In5P4As (space group Imm2, #44) by PET-MAD-S 1.6 (machine-learned potential) → compression modulus 63 GPa
RuSi (space group P213, #198), cell parameters taken from CoSi by PET-MAD-S 1.6 (machine-learned potential) → compression modulus 468 GPa
BaSr2Nb3O9 (space group P-3m1) by SevenNet-0 (machine-learned potential) → compression modulus 171 GPa
HfSSe (space group P3m1, #156) by LDA → compression modulus 45 GPa
Na6PBi (space group P-6m2, #187) by PET-MAD-S 1.6 (machine-learned potential) → compression modulus 21 GPa
Y2HfTiO7 (space group C2/m), C2/m order with 100% unlike pairs by MACE-MPA-0 (machine-learned potential) → compression modulus 113 GPa
Sr2NbRuO6 (space group C2/m) by MACE-MPA-0 (machine-learned potential) → compression modulus 153 GPa
Co3Fe (space group Pm-3m, #221) by PBEsol → compression modulus 221 GPa
Na3ClI2 (space group P-3m1, #164) by SevenNet-0 (machine-learned potential) → compression modulus 17 GPa
SmLa (space group R-3m, #166) by PET-OMat-S (machine-learned potential) → compression modulus 27 GPa
Ni2SSe (space group P4mm) by LDA (remark: doubtful: it relaxed to a cell whose proportions differ from the given one's by over 8%) → compression modulus 72 GPa
ZnHg3Se4 (space group P-43m, #215) by PET-OMat-S (machine-learned potential) → compression modulus 45 GPa
B2 NiTi (space group Pm-3m) by PBEsol → compression modulus 175 GPa; vs lab value: bulk modulus 140 GPa (B2)
Ta3CP2 (space group R32) by PET-OMat-S (machine-learned potential) → compression modulus 221 GPa
Ga5AlP4As2 (space group Cm, #8) by PBEsol → compression modulus 80 GPa
Nb2SiN (space group P4/mmm, #123) by PET-OMAD-S (machine-learned potential) → compression modulus 199 GPa